First-principles data

crystal; symmetry; method; result
BaMgAu2Ga; No. 119; r2SCAN; "Drude plasma energy ħΩ_p 4.63 eV; √⟨v_F²⟩ 6.41 ×10⁵ m/s; product of resistivity and mean free path 15.7 ×10⁻¹⁶ Ω m²; lowest Drude plasma frequency 3.36 eV; maximum plasma energy ħω_p 5.15 eV; resistivity–mean free path product along the best axis 12.8 ×10⁻¹⁶ Ω m²"
Nb2RhGa3; P63/mmc; r2SCAN; "Drude plasma energy ħΩ_p 3.08 eV; √⟨v_F²⟩ 3.49 ×10⁵ m/s; product of resistivity and mean free path 19.7 ×10⁻¹⁶ Ω m²; lowest Drude plasma frequency 2.89 eV; maximum plasma energy ħω_p 3.42 eV; resistivity–mean free path product along the best axis 15.2 ×10⁻¹⁶ Ω m²"
Ti3NbC2P2; No. 156; r2SCAN; "Drude plasma energy ħΩ_p 3.13 eV; √⟨v_F²⟩ 3.52 ×10⁵ m/s; product of resistivity and mean free path 18.3 ×10⁻¹⁶ Ω m²; lowest Drude plasma frequency 2.66 eV; maximum plasma energy ħω_p 3.34 eV; resistivity–mean free path product along the best axis 16.3 ×10⁻¹⁶ Ω m²"
BaAg2In2; No. 62; r2SCAN; "Drude plasma energy ħΩ_p 3.46 eV; √⟨v_F²⟩ 4.51 ×10⁵ m/s; product of resistivity and mean free path 20.4 ×10⁻¹⁶ Ω m²; lowest Drude plasma frequency 2.66 eV; maximum plasma energy ħω_p 4.28 eV; resistivity–mean free path product along the best axis 13.6 ×10⁻¹⁶ Ω m²"
Zr3Rh4Ge2Si2; No. 71; r2SCAN; "Drude plasma energy ħΩ_p 3.12 eV; √⟨v_F²⟩ 3.51 ×10⁵ m/s; product of resistivity and mean free path 20.5 ×10⁻¹⁶ Ω m²; lowest Drude plasma frequency 2.35 eV; maximum plasma energy ħω_p 4.15 eV; resistivity–mean free path product along the best axis 12.9 ×10⁻¹⁶ Ω m²"
TiPt5Sb; No. 123; r2SCAN; "Drude plasma energy ħΩ_p 3.22 eV; √⟨v_F²⟩ 2.95 ×10⁵ m/s; product of resistivity and mean free path 16.2 ×10⁻¹⁶ Ω m²; lowest Drude plasma frequency 3.16 eV; maximum plasma energy ħω_p 3.24 eV; resistivity–mean free path product along the best axis 16.1 ×10⁻¹⁶ Ω m²"
Ca2Pd5Au4; No. 69; r2SCAN; "Drude plasma energy ħΩ_p 3.99 eV; √⟨v_F²⟩ 5.47 ×10⁵ m/s; product of resistivity and mean free path 18.2 ×10⁻¹⁶ Ω m²; lowest Drude plasma frequency 3.13 eV; maximum plasma energy ħω_p 4.92 eV; resistivity–mean free path product along the best axis 13.2 ×10⁻¹⁶ Ω m²"
La4MgAl2; No. 166; r2SCAN; "Drude plasma energy ħΩ_p 2.64 eV; √⟨v_F²⟩ 2.91 ×10⁵ m/s; product of resistivity and mean free path 21.9 ×10⁻¹⁶ Ω m²; lowest Drude plasma frequency 2.51 eV; maximum plasma energy ħω_p 2.70 eV; resistivity–mean free path product along the best axis 20.9 ×10⁻¹⁶ Ω m²"
Li2CdGe; No. 225; r2SCAN; "Drude plasma energy ħΩ_p 6.47 eV; √⟨v_F²⟩ 9.11 ×10⁵ m/s; product of resistivity and mean free path 11.5 ×10⁻¹⁶ Ω m²"
RuPdGa2; No. 225; r2SCAN; "Drude plasma energy ħΩ_p 5.35 eV; √⟨v_F²⟩ 6.06 ×10⁵ m/s; product of resistivity and mean free path 12.5 ×10⁻¹⁶ Ω m²"
MnPd5P; No. 123; r2SCAN; "Drude plasma energy ħΩ_p 4.65 eV; √⟨v_F²⟩ 7.10 ×10⁵ m/s; product of resistivity and mean free path 16.7 ×10⁻¹⁶ Ω m²; lowest Drude plasma frequency 4.43 eV; maximum plasma energy ħω_p 5.07 eV; resistivity–mean free path product along the best axis 13.3 ×10⁻¹⁶ Ω m²"
VNi5In; No. 123; r2SCAN; "Drude plasma energy ħΩ_p 2.11 eV; √⟨v_F²⟩ 2.62 ×10⁵ m/s; product of resistivity and mean free path 34.8 ×10⁻¹⁶ Ω m²; lowest Drude plasma frequency 1.89 eV; maximum plasma energy ħω_p 2.51 eV; resistivity–mean free path product along the best axis 26.9 ×10⁻¹⁶ Ω m²"
Mn2FeCoP2; Pmc21; r2SCAN; "Drude plasma energy ħΩ_p 1.84 eV; √⟨v_F²⟩ 1.85 ×10⁵ m/s; product of resistivity and mean free path 29.1 ×10⁻¹⁶ Ω m²; lowest Drude plasma frequency 0.86 eV; maximum plasma energy ħω_p 2.26 eV; resistivity–mean free path product along the best axis 20.2 ×10⁻¹⁶ Ω m²"
Ca3Pd2Zn3; Cmcm; r2SCAN; "Drude plasma energy ħΩ_p 3.72 eV; √⟨v_F²⟩ 4.95 ×10⁵ m/s; product of resistivity and mean free path 18.8 ×10⁻¹⁶ Ω m²; lowest Drude plasma frequency 2.81 eV; maximum plasma energy ħω_p 4.17 eV; resistivity–mean free path product along the best axis 15.0 ×10⁻¹⁶ Ω m²"
CrNiB; No. 12; r2SCAN; "Drude plasma energy ħΩ_p 2.30 eV; √⟨v_F²⟩ 2.07 ×10⁵ m/s; product of resistivity and mean free path 20.9 ×10⁻¹⁶ Ω m²; lowest Drude plasma frequency 1.48 eV; maximum plasma energy ħω_p 2.66 eV; resistivity–mean free path product along the best axis 15.7 ×10⁻¹⁶ Ω m²"
Sc6Ge2AsTe3; No. 12; r2SCAN; "Drude plasma energy ħΩ_p 2.88 eV; √⟨v_F²⟩ 5.56 ×10⁵ m/s; product of resistivity and mean free path 33.6 ×10⁻¹⁶ Ω m²; lowest Drude plasma frequency 2.49 eV; maximum plasma energy ħω_p 3.13 eV; resistivity–mean free path product along the best axis 29.0 ×10⁻¹⁶ Ω m²"